compound & symmetry & functional & formation energy from the elements [eV per atom] \\
\hline
ZnCd$_{2}$MgO$_{4}$ & P3m1, no. 156 & SevenNet-l3i5 (machine-learned potential) & -1.47 \\
ZnPbSSe & Pmm2, no. 25 & LDA & -0.44 \\
Al$_{7}$Ag$_{3}$Co$_{4}$ & P3m1, no. 156 & SevenNet-l3i5 (machine-learned potential) & -0.06 \\
Pt$_{3}$ScAgO$_{8}$ & R3m, no. 160 & MACE-MPA-0+D3(BJ) (machine-learned potential) & -1.12 \\